| compound | space group | case | theory | remark | result |
|---|---|---|---|---|---|
| near-interface V_O, SiO2 on Si-strained Si0.5Ge0.5(001) | - | 5.7 Å into the amorphous SiO2 from interface 1, total charge 0, reaction: Si-Si + HF → Si-F + H-Si | r2SCAN+rVV10 + transition-state theory with a kT/h prefactor | one path at one site in one model; not checked against measurements | log10 of the zero-point-corrected reverse rate per second (at 125 °C) -32.9; log10 of the zero-point-corrected reverse rate per second (at 400 °C) -14.0 |
| a single Mg adatom at a B step (with a triangular microfacet) of Mg(0001) | - | - | transition-state theory on r2SCAN+rVV10 | this method missed its lab check on barriers; the prefactor is assumed, and may be tenfold off; only a scale, as the barrier is under 3 kT | rate per path of descending the step by exchange (25 °C) 1.4e+12 s⁻¹; rate per path of descending the step by exchange (100 °C) 1.4e+12 s⁻¹; rate per path of descending the step by exchange (250 °C) 1.5e+12 s⁻¹; rate per path of descending the step by exchange (400 °C) 1.5e+12 s⁻¹ |
| the reaction HCOOH* → HCOO* + H* on Rh(211) precovered with 1.7 hfac per nm² | - | 1.78 nm² cell, hfac: hexafluoroacetylacetonate | optB88-vdW//rev-vdW-DF2 | not checked against measurements; the layer has a lower arrangement that the search missed; the search may have missed a lower arrangement of the layer | reaction energy (each species adsorbed separately) -0.66 eV |
| conversion of adsorbed HCOOH to adsorbed CHOH plus adsorbed oxygen on Ru(10-15) covered beforehand by 1.2 DMBD per nm² | - | 1.69 nm² cell, dmbd: 2,3-dimethylbutadiene | harmonic transition-state theory on RPBE//rev-vdW-DF2 | an adsorbed state may be short-lived | log10 of the forward rate constant in s⁻¹ (200 °C) 5.6; log10 of the forward rate constant in s⁻¹ (300 °C) 6.9; log10 of the forward rate constant in s⁻¹ (400 °C) 7.8 |
| o-hafnium dioxide | Pca21, No. 29 | titanium-on-hafnium substitution, charge -2, spin 1, about C1 symmetry, nucleus: O with 2 Hf at 2.03 to 2.04 Å and 1 Ti at 2.15 Å, 2.15 Å from the atom with the most spin | DD-PBE0 on HSE06 geometries | the electron may be partly the host's own; the sign means little, as η is near 1 | quadrupole coupling eQVzz/h of ¹⁷O 1.22 MHz |
| interstitial oxygen in low-density amorphous InGaZnO4 (5.53 g/cm³) | - | at a site where it rests at charge 0 as a peroxide ion, with O bonded to Ga at 1.87 Å, Zn at 1.95 Å, and O bonded to Zn at 1.96 Å, Zn at 2.19 Å | DD-PBE0 | a learned potential made the glass; not checked against measurements, and a related check on crystals missed; a single hole may be bound too weakly; one site in one model; includes a lasting rearrangement of the glass | effective correlation energy U -0.24 eV |
| bare (110)-oriented Mo | - | band of the bend of CH bonded to two C and two Mo (mixed with the C-C stretch of CH bonded to two C and two Mo; the 3rd highest in wavenumber of 7 such; 2 modes per cell) at the reacting site before the step C5H5* → C5H4* + H* (earlier: Cp is adsorbed alone), 1.1 nm² cell | GGA-PBEsol | such values missed their lab check in r2SCAN+rVV10 | harmonic wavenumber (intensity-weighted mean) 1187 cm-1 |
| reaction Cu(hfac)(vtms)* → Cu(vtms)* + hfac* on Al-terminated θ-CuAl2(001) precovered with 5.5 C2H5 per nm² | - | 1.83 nm² cell, hfac: hexafluoroacetylacetonate, vtms: vinyltrimethylsilane, SiC5H12 | optB88-vdW//rev-vdW-DF2 | the same calculation in rev-vdW-DF2 missed its lab check on clean surfaces' barriers; the surface itself rearranges; the layer rearranges into a higher form than its reference, and a lower one may exist; no saddle was found on the path; it binds differently on the clean surface | energy of the proposed path's top less that on the clean surface, both relative to the gas 3.56 eV |
| adsorbate-free Ir (111) facet | - | C atom (in C10H9Co2O4; bonded to C, and to 3 Ir of the surface) of reacted dicobalt hexacarbonyl tert-butylacetylene (split into C10H9Co2O4 (on Ir), 2 × CO (on Ir) and H (on Ir)), coverage 0.63 per nm² | r2SCAN on r2SCAN+rVV10 geometries | other products may be lower | Bader charge of C (ground state) -0.44 e; Bader charge of C (with the core hole, counting its charge) -1.06 e; adsorbate's gain of Bader electrons with the core hole (which overstates the charge transfer) 1.24 |
| Ru2Al3 | I4/mmm | Cr on Ru's site | PBEsol on r2SCAN geometries | not checked against measurements | solution energy (against bulk Cr and bulk Ru) 1.57 eV |
| Ge4Se3S | P-1, No. 2 | silicon in an interstitial position, an ordered alloy | DD-RSH-CAM | a lower state may be missing; a further charge may be stable; this method missed its lab check | lowest stable charge -2 e |
| Zn_i near the a-HfO2/a-InGaZn4O7 interface | - | 7.1 Å into the amorphous InGaZn4O7 from interface 2, bonded to 4 O + 1 Zn at charge +2 | r²SCAN | one site in one model; shallow levels aren't counted | stable charge across the gap of amorphous InGaZn4O7 2 e |
| GeTe (germanium(II) telluride) | R3m, No. 160 | polar rhombohedral structure, in uniaxial strain normal to (0001), lateral lattice held | r²SCAN | - | distance between the Ge-Te neighbours that the load stretches most (at 0% tensile strain) 3.297 Å; distance between the Ge-Te neighbours that the load stretches most (at 1.2% tensile strain) 3.327 Å; distance between the Ge-Te neighbours that the load stretches most (at 3% tensile strain) 3.374 Å; distance between the Ge-Te neighbours that the load stretches most (at 6% tensile strain) 3.453 Å; distance between the Ge-Te neighbours that the load stretches most (at 9% tensile strain) 3.533 Å; distance between the Ge-Te neighbours that the load stretches most (at 12% tensile strain) 3.615 Å |
| NbI5* ⟶ NbI4* + I* on a 5.2 nm⁻² I-precovered, Si-terminated NbSi2(10-12) surface | - | 1.53 nm² cell | harmonic transition-state theory on optB88-vdW//rev-vdW-DF2 | the same calculation in rev-vdW-DF2 missed its lab check on clean surfaces' barriers; it may split as it lands; only an estimate, as no saddle converged; may be too fast, as any rise to the separated fragments isn't counted | log10 of the forward rate constant in s⁻¹ (200 °C) 11.8; log10 of the forward rate constant in s⁻¹ (300 °C) 11.9; log10 of the forward rate constant in s⁻¹ (400 °C) 12.0 |
| otherwise H-covered Si(001)-2×1 | - | band of the umbrella of SiH3 bonded to Si (one mode per cell) at the reacting site after the step SiH3Cl(g) → SiH3* + Cl* (at the two atoms of one dimer (bare Si and bare Si)), 2.4 nm² cell | r2SCAN+rVV10 | the product may have lower forms | harmonic wavenumber 856 cm-1; harmonic wavenumber with D in place of H 638 cm-1 |
| MgO (magnesium monoxide) | - | aluminum–nitrogen defect pair (Al_Mg–N_O), charge +1, spin 1/2, about C2v symmetry, nucleus: O with 1 Al at 1.99 Å and 5 Mg at 2.10 to 2.24 Å, 2.81 Å from the atom with the most spin, mean of 4 alike | r2SCAN on HSE06 geometries | in a test radical the isotropic part was over 25% off the all-electron value | isotropic ¹⁷O hyperfine coupling a -2.21 MHz; axial ¹⁷O hyperfine coupling b (A∥ = a + 2b) -2.90 MHz |
| the reaction AlH(CH3)2* → Al(CH3)2* + H* on Al-terminated Al3Ta(110) precovered with 7.2 Br per nm² | - | 1.4 nm² cell | harmonic transition-state theory on rev-vdW-DF2 | this method missed its lab check on clean surfaces' barriers; the layer has a lower arrangement that the search missed; the barrier may be too high, as the path starts above the reactants' lowest state; the saddle has no imaginary mode on a rigid slab; the surface itself rearranges; counts from the reactant's rearranged layer; the top may be too high, as its layer is in a higher form than the reactant's; may include a further rebuilding of the surface; any barrier to entering the layer is left out | log10 of the reaction probability per collision from the gas (300 °C, if the layer doesn't block it) -5.8 |
| amorphous In-Ga-Zn oxide (In:Ga:Zn = 1:3:2) | - | O atom (bonded to 1 In, 2 Ga and 1 Zn; to 1 In, 1 Ga and 1 Zn without the defect; 2.48 Å from the defect) at an O vacancy holding one H (charge -1; as H on metal; the missing O was bonded to 2 Ga and 1 Zn; nearest metals Ga at 1.5 Å, Ga at 1.6 Å, Zn at 2.0 Å, Ga at 3.5 Å and Zn at 3.5 Å) | LAK on r2SCAN geometries | such values missed their lab check; a learned potential made the glass; metals trap two of the electrons, and in HSE06 such forms are almost never as stable as charge +1 | quadrupole coupling C_Q of ¹⁷O 1.99 MHz |
| InSb (F-43m) with Be on 3.12% of the In sites (4.5×10²⁰ cm⁻³) | - | periodic array of neutral dopants, at the undoped r2SCAN+rVV10 lattice, no spin-orbit coupling | HSE06 on r2SCAN geometries | not checked against measurements | Fermi level below the valence band edge (undoped host with as many holes in rigid bands) 0.203 eV; density of states at the Fermi level (undoped host with as many holes in rigid bands) 3.5e+21 per eV per cm³ |
| alpha-AlF3 (01-12), 5-fold coordinated site | - | ligand transfer F* + AlCl(CH3)2 → CH3* + AlFCl(CH3), which hands CH3 to a top Al atom (originally bonded to 5 F; already with 1 CH3 in place of as many F), 1.92 nm² cell | r2SCAN+rVV10 | the saddle covers only part of the step | Bader charge of the reacting F atom at the transition state -0.90 e; Bader charge of the reacting C atom at the transition state -1.00 e |
| AlN (aluminium nitride) | - | hafnium–hafnium defect pair (Hf_Al–Hf_Al), charge +1, spin 1/2, about Cs symmetry, nucleus: Al with 4 N at 1.85 to 1.90 Å, 3.24 Å from the atom with the most spin | HSE | - | quadrupole coupling eQVzz/h of ²⁷Al -3.71 MHz; field-gradient asymmetry η 0.31; net spin on the atom (in its Voronoi cell) 0.007 electrons; net s spin on the atom (in its PAW sphere) 0.001 electrons; net p spin on the atom (in its PAW sphere) 0.002 electrons; net d spin on the atom (in its PAW sphere) 0.001 electrons |
| shorted MIM capacitor with a wurtzite Al0.67Sc0.33N(0001) dielectric and Pt(111) electrodes | - | 8 cation planes thick, ordered alloy with zigzag chains of the rarer cation, fcc Pt strained to fit the film, abrupt single-domain model, with Mo in place of the metal of the electrode's first plane at its top interface | PBEsol on r2SCAN+rVV10 geometries | not checked against measurements; an electrode reconstructed; such voltages were far off in lab checks, mostly with the wrong sign | built-in voltage (top electron barrier minus bottom, at zero displacement field) -0.79 V |
| amorphous In-Ga-Zn oxide (In:Ga:Zn = 2:2:1) | - | O atom (neighbours Ga at 1.83 Å (which has 4 O), Zn at 1.92 Å (4 O), In at 2.07 Å (5 O)), defect-free, quenched sample 7, 1 eV broadening, energy scale calibrated to ZnO's measured peak | r2SCAN with a full core hole | not checked against measurements; a learned potential made the glass | peak cross-section of the O K-edge absorption (1st of 2 peaks) 1.05 Mb; peak cross-section of the O K-edge absorption (2nd of 2 peaks) 0.48 Mb |
| BeSe (beryllium selenide) | F-43m, No. 216 | in tension along [110], other stresses relaxed | GGA-PBEsol | - | true tensile stress (at 15% tensile strain) 13.2 GPa; true tensile stress (at 17.5% tensile strain) 14.2 GPa; true tensile stress (at 20% tensile strain) 15.0 GPa; true tensile stress (at 22.5% tensile strain) 15.5 GPa; true tensile stress (at 25% tensile strain) 15.8 GPa; true tensile stress (at 27.5% tensile strain) 15.8 GPa |
| amorphous In-Zn-O with In:Zn = 1:3 | - | Zn atom (bonded to 4 O and 1 H; to 4 O without the defect; 1.73 Å from the defect) at two interstitial H from a split H2 (charge 0; as one H on metal and a hydroxyl; the metals nearest to either H are Zn at 1.6 Å, Zn at 1.7 Å, Zn at 2.5 Å, Zn at 2.5 Å and In at 2.7 Å) | r²SCAN | such values missed their lab check; a learned potential made the glass; includes a lasting rearrangement of the glass | quadrupole coupling C_Q of ⁶⁷Zn -20.2 MHz; field-gradient asymmetry η 0.87 |
| amorphous SiOCN with 11 at.% H (Si40O40N18C10H14 model) | - | reaction Si-C + H2S → Si-SH + H-C of one molecule with one Si-C bond, at one 1.88 Å bond picked as typical, with the attacked Si bonded to 2 O, 1 N and 1 C, and the leaving C to 4 Si at angles of 105°, 111° and 122° to the bond | transition-state theory on r2SCAN+rVV10 | not checked against measurements; the glass is a bond-switching model; no tunnelling or back reaction | log10 of the prefactor in s⁻¹ (including the zero-point term, 900 °C) 12.2 |
| monoclinic gallia | - | gold-on-gallium substitution, on the Ga site with 6 O neighbours at a mean 2.00 Å, net spin 0 μB at charge 0 and 1 μB at charge -1 | r²SCAN | the host also self-traps holes; such barriers missed their lab check, and real ones can be far lower | classical capture barrier from the configuration-coordinate curves (hole capture at charge -1) 0.48 eV; Marcus capture barrier (hole capture at charge -1) 0.32 eV |
| gaseous Bi(vinyl)2 | - | name: divinylbismuth | G0W0@ωB97X-D3(BJ)//ωB97X-D3(BJ) | not checked against measurements | binding energy of occupied level 1 (counted from the highest, with levels of like energy grouped) 7.2 eV; binding energy of occupied level 2 (counted from the highest, with levels of like energy grouped) 9.4 eV; binding energy of occupied level 3 (counted from the highest, with levels of like energy grouped) 9.6 eV; binding energy of occupied level 4 (counted from the highest, with levels of like energy grouped) 10.0 eV; binding energy of occupied level 5 (counted from the highest, with levels of like energy grouped) 10.4 eV; binding energy of occupied level 6 (counted from the highest, with levels of like energy grouped) 10.8 eV |
| the aqueous conversion of [Au(C2H7NO)2(H2O)]³⁺ (square planar, singlet, ligand bound by 1 alcohol OH and 2 amine N, protonated at alcohol O and coordinated alcohol O) to [Au(C2H7NO)2(H2O)2]³⁺ (square planar, singlet, ligand bound by 2 amine N, protonated at alcohol O ×2) | - | balanced by liquid water; ligand, in any protonation state: ethanolamine | LC-ωPBE-D3(BJ)/SMD//B3LYP-D4 with no outer waters | not checked against measurements | standard Gibbs energy change at 25 °C 7.0 kJ/mol |
| W | Pm-3n | Sn migration by the vacancy mechanism, on W's site, paired with a vacancy of W | r²SCAN | this method missed its lab check on differences between solutes | activation energy of diffusion with equilibrium vacancies 6.34 eV; activation energy of diffusion at a fixed vacancy concentration 2.58 eV |
| post-reaction complex for the gas-phase ligand metathesis InF3 + SnCl4 → InClF2 + SnCl3F | - | singlet | PW6B95-D3(BJ)//ωB97X-D3(BJ) | not checked against measurements | enthalpy at 298 K relative to the separated reactants -140.2 kJ/mol |
| ZrO2 in the monoclinic P21/c phase, Al substituting on 3.12% of cation sites and H on 1.56% of anion sites | - | stress-free, one quasi-random Zr31AlO63H cell | r²SCAN | - | mean static permittivity (at fixed strain) 19.5; lowest principal static permittivity (at fixed strain) 16.2; middle principal static permittivity (at fixed strain) 20.4; highest principal static permittivity (at fixed strain) 21.8 |